Calculated properties

[r2SCAN] YSc₃ (#187): Sc–Sc nearest-neighbor distance = 3.27 Å, Y–Y nearest-neighbor distance = 3.38 Å
[r²SCAN+rVV10] Rb₂PbHg₂Se₄ (#12): hole effective mass along b = 0.59 mₑ, m*h,∥c = 0.88 mₑ, effective mass of holes normal to the (100) plane = 22 mₑ
[r²SCAN+U shifted to the HSE06 gap] Sr₂YUO₆ (#14): direct-transition absorption onset at α = 1 × 10⁴ cm⁻¹ = 5.67 eV, calculated absorption onset energy minus bandgap = 1.71 eV, direct-transition absorption onset at α = 10 × 10⁴ cm⁻¹ = 5.80 eV, α at 589 nm (direct transitions only) = 0.00 per μm, ideal PCE at 0.5 μm absorber thickness (direct transitions only) = 0.0 %
[r²SCAN+rVV10] Pb3O2I2 (Pnma): electric field gradient (EFG) Vzz at oxygen nuclei = 2.63 ×10²¹ V/m², quadrupole asymmetry parameter for oxygen = 0.63, magnitude of the O quadrupole coupling constant = 1.63 MHz, O NQR frequency ν_NQR (highest line) = 0.458 MHz
[r2SCAN] IrSiTe (#14): hole effective mass at 5 degrees from the crystallographic c direction = 0.20 mₑ, hole effective mass along b = 0.58 mₑ, valence-band hole effective mass at an angle of 5° to the reciprocal axis a* = 1.3 mₑ
[r2SCAN] Ta2MoRh (P4/mmm): magnitude of the Mo quadrupole coupling constant = 3.11 MHz, Mo NQR frequency ν_NQR (highest line) = 0.933 MHz, electric field gradient (EFG) Vzz at rhodium nuclei = -8.28 ×10²¹ V/m², quadrupole asymmetry parameter for rhodium = 0.00
[r²SCAN shifted to the HSE06 gap with spin–orbit coupling] Rb₂LiNp₃O₁₂ (#166): calculated absorption onset energy minus bandgap = 0.19 eV, direct-transition absorption onset at α = 10 × 10⁴ cm⁻¹ = 3.21 eV, α at 589 nm (direct transitions only) = 0.00 per μm, ideal PCE at 0.5 μm absorber thickness (direct transitions only) = 10.9 %
[r2SCAN] In₆GaSn (#2): elastic tensor component C45 = -1.7 GPa, elastic tensor component C46 = -1.4 GPa, elastic tensor component C56 = -1.7 GPa
[r2SCAN] CaInAl (Pnma) (remark: metallic, and in good metals electrons carry most of the heat): Pugh's ductility index (B/G) = 1.63, P-wave velocity VP = 4.69 km/s, transverse wave speed cT = 2.73 km/s, average speed of sound = 3.02 km/s, Debye characteristic temperature = 309 K, minimum phonon thermal conductivity = 0.66 W m⁻¹ K⁻¹
[r2SCAN] BaZn2Si2O7 (Cmcm): m*h,∥c = 1.5 mₑ, hole effective mass along b = 5.7 mₑ, hole effective mass along a = 6.2 mₑ
[r²SCAN+U] VP2O7 (Fdd2): effective mass of electrons = 7.90 mₑ
[r2SCAN] MgCoSb (#166): magnetic moment per atom = 0.0 μ_B/atom
[r2SCAN] ZrPd₂Au₆ (#12): real part of the dielectric constant at a wavelength of 633 nm = 2.5, imaginary dielectric function ε2(633 nm) = 21
[r2SCAN] Rb6O(PO4)Cl (F-43m): mean Rb Bader volume = 29.8 Å3, mean P Bader volume = 3.0 Å3, mean O Bader volume = 19.3 Å3, mean Cl Bader volume = 48.4 Å3
[r²SCAN+rVV10] CuC10N2H8I2Cl2 (P-1): Cu spin moment magnitude (with SOC) = 0.59 μB
[r²SCAN+U] Fe₁₁Ti₅O₂₄ (#1): energy separation to the next valence band of the same spin = 0.06 eV, energy separation between the spin-up and spin-down valence-band maxima = 1.10 eV